At the r2SCAN+U level, rhombohedral Br18 Nb6 U1 [R-3] shows a mean Bader basin volume (U) of 20.5 Å³, a mean Bader basin volume (Nb) of 14.8 Å³ and a mean Bader basin volume (Br) of 34.3 Å³.
According to r2SCAN+U, cubic lanthanum titanium trioxide has a mean Bader basin volume (La) of 18.5 Å³, a mean Bader basin volume (Ti) of 7.0 Å³ and a mean Bader basin volume (O) of 12.0 Å³.
According to r2SCAN+rVV10, rock-salt lead polonide has a mean Bader basin volume (Pb) of 29.4 Å³ and a mean Bader basin volume (Po) of 43.0 Å³.
According to r2SCAN, orthorhombic calcium metaniobate (CaNb<sub>2</sub>O<sub>6</sub>) [Pbam] has a mean Bader basin volume (Ca) of 13.1 Å³, a mean Bader basin volume (Nb) of 9.2 Å³ and a mean Bader basin volume (O) of 14.4 Å³.
At the r2SCAN+rVV10 level, AgUBr6 [P-31m] shows a mean Bader basin volume (Ag) of 19.4 Å³, a mean Bader basin volume (U) of 18.3 Å³ and a mean Bader basin volume (Br) of 36.8 Å³.
At the r2SCAN level, Ni12CuB5 [Immm] shows a mean Bader basin volume (Ni) of 9.9 Å³, a mean Bader basin volume (Cu) of 10.5 Å³ and a mean Bader basin volume (B) of 6.7 Å³.
According to r2SCAN, tetragonal Cu1 Ir1 La2 [P4/mmm] has a mean Bader basin volume (La) of 21.8 Å³, a mean Bader basin volume (Ir) of 27.5 Å³ and a mean Bader basin volume (Cu) of 24.1 Å³.
At the r2SCAN level, monoclinic Ca3 Cu2 Sn4 [C2/m] shows a mean Bader basin volume (Ca) of 15.1 Å³, a mean Bader basin volume (Cu) of 17.8 Å³ and a mean Bader basin volume (Sn) of 34.8 Å³.
According to r2SCAN, rhombohedral Hf2 Ir3 V1 [R-3m] has a mean Bader basin volume (Hf) of 13.4 Å³, a mean Bader basin volume (V) of 9.8 Å³ and a mean Bader basin volume (Ir) of 20.4 Å³.
At the r2SCAN+rVV10 level, orthorhombic Ba5 Ge1 Sb2 [Pnma] shows a mean Bader basin volume (Ba) of 32.5 Å³, a mean Bader basin volume (Ge) of 48.1 Å³ and a mean Bader basin volume (Sb) of 57.0 Å³.
At the r2SCAN+rVV10 level, orthorhombic As2 Cs2 Zr1 [Ibam] shows a mean Bader basin volume (Cs) of 42.3 Å³, a mean Bader basin volume (Zr) of 17.0 Å³ and a mean Bader basin volume (As) of 47.8 Å³.
At the r2SCAN+rVV10 level, rhombohedral H1 Te2 V1 [R3m] shows a mean Bader basin volume (V) of 9.8 Å³, a mean Bader basin volume (H) of 4.9 Å³ and a mean Bader basin volume (Te) of 30.2 Å³.
According to r2SCAN, RbAcPdO3 [C2/m] has a mean Bader basin volume (Rb) of 24.9 Å³, a mean Bader basin volume (Pd) of 17.8 Å³, a mean Bader basin volume (Ac) of 21.4 Å³ and a mean Bader basin volume (O) of 14.2 Å³.
At the r2SCAN+rVV10 level, monoclinic Li1 Na3 Np2 Te6 [C2/m] shows a mean Bader basin volume (Na) of 10.1 Å³, a mean Bader basin volume (Li) of 4.5 Å³, a mean Bader basin volume (Np) of 22.4 Å³ and a mean Bader basin volume (Te) of 48.7 Å³.
According to r2SCAN, monoclinic N3 O2 Zr8 [C2/m] has a mean Bader basin volume (Zr) of 17.0 Å³, a mean Bader basin volume (O) of 10.6 Å³ and a mean Bader basin volume (N) of 11.9 Å³.
At the r2SCAN+rVV10 level, rhombohedral carbon dioxide (CO<sub>2</sub>) [R-3c] shows a mean Bader basin volume (C) of 4.4 Å³ and a mean Bader basin volume (O) of 18.0 Å³.
According to r2SCAN, orthorhombic Ba1 Ca2 N4 W1 [Pbca] has a mean Bader basin volume (Ba) of 25.9 Å³, a mean Bader basin volume (Ca) of 13.1 Å³, a mean Bader basin volume (W) of 12.2 Å³ and a mean Bader basin volume (N) of 18.9 Å³.
According to r2SCAN+rVV10, monoclinic As2 Fr2 In2 O1 [C2/m] has a mean Bader basin volume (Fr) of 40.6 Å³, a mean Bader basin volume (In) of 20.8 Å³, a mean Bader basin volume (As) of 35.8 Å³ and a mean Bader basin volume (O) of 17.7 Å³.
At the r2SCAN level, monoclinic Ge6 Pt4 Y3 [P2<sub>1</sub>/m] shows a mean Bader basin volume (Y) of 15.7 Å³, a mean Bader basin volume (Pt) of 23.9 Å³ and a mean Bader basin volume (Ge) of 17.4 Å³.
At the r2SCAN level, orthorhombic B2 Fe1 Mo1 W1 [Imm2] shows a mean Bader basin volume (W) of 13.1 Å³, a mean Bader basin volume (Mo) of 12.4 Å³, a mean Bader basin volume (Fe) of 9.8 Å³ and a mean Bader basin volume (B) of 8.2 Å³.
At the r2SCAN level, tetragonal Cd2 In2 Li2 Pt1 Rh1 [P-4m2] shows a mean Bader basin volume (Li) of 3.5 Å³, a mean Bader basin volume (Rh) of 22.2 Å³, a mean Bader basin volume (Pt) of 25.4 Å³, a mean Bader basin volume (Cd) of 19.8 Å³ and a mean Bader basin volume (In) of 20.9 Å³.
At the r2SCAN level, orthorhombic Fe3 Rh13 [Amm2] shows a mean Bader basin volume (Fe) of 10.1 Å³ and a mean Bader basin volume (Rh) of 14.3 Å³.
At the r2SCAN+rVV10 level, orthorhombic Bi3 In1 Se6 [Cmc2<sub>1</sub>] shows a mean Bader basin volume (Bi) of 24.1 Å³, a mean Bader basin volume (In) of 21.4 Å³ and a mean Bader basin volume (Se) of 31.9 Å³.
According to r2SCAN, Sn2Mo15S19 [P63/m] has a mean Bader basin volume (Sn) of 26.8 Å³, a mean Bader basin volume (Mo) of 13.3 Å³ and a mean Bader basin volume (S) of 24.1 Å³.
At the r2SCAN level, Y4SnSeS2 [P2/m] shows a mean Bader basin volume (Y) of 16.1 Å³, a mean Bader basin volume (Sn) of 38.5 Å³, a mean Bader basin volume (Se) of 32.3 Å³ and a mean Bader basin volume (S) of 28.7 Å³.
According to r2SCAN, tetragonal Mg1 Sc1 Tl2 [P4/mmm] has a mean Bader basin volume (Sc) of 13.6 Å³, a mean Bader basin volume (Mg) of 8.2 Å³ and a mean Bader basin volume (Tl) of 34.7 Å³.
According to r2SCAN, Na2ZnPd2O6 [C2/m] has a mean Bader basin volume (Na) of 8.1 Å³, a mean Bader basin volume (Zn) of 8.9 Å³, a mean Bader basin volume (Pd) of 11.2 Å³ and a mean Bader basin volume (O) of 13.6 Å³.
According to r2SCAN+U, monoclinic Co1 O6 Po1 Sr2 [P2<sub>1</sub>/c] has a mean Bader basin volume (Sr) of 16.1 Å³, a mean Bader basin volume (Co) of 8.9 Å³, a mean Bader basin volume (Po) of 11.6 Å³ and a mean Bader basin volume (O) of 13.5 Å³.
At the r2SCAN level, tetragonal Ag1 Cs2 F7 Mg2 [I4/mmm] shows a mean Bader basin volume (Cs) of 31.5 Å³, a mean Bader basin volume (Ag) of 19.0 Å³, a mean Bader basin volume (Mg) of 4.5 Å³ and a mean Bader basin volume (F) of 13.8 Å³.
According to r2SCAN, rhombohedral Cs2 F12 Sc1 Zn3 [R-3m] has a mean Bader basin volume (Cs) of 38.4 Å³, a mean Bader basin volume (Zn) of 7.8 Å³, a mean Bader basin volume (Sc) of 8.1 Å³ and a mean Bader basin volume (F) of 14.8 Å³.
At the r2SCAN level, RhPt2Cu [R-3m] shows a mean Bader basin volume (Rh) of 13.8 Å³, a mean Bader basin volume (Pt) of 15.9 Å³ and a mean Bader basin volume (Cu) of 10.8 Å³.
According to r2SCAN, hexagonal Ni12 P7 Pr2 [P-6] has a mean Bader basin volume (Pr) of 17.3 Å³, a mean Bader basin volume (Ni) of 10.7 Å³ and a mean Bader basin volume (P) of 14.7 Å³.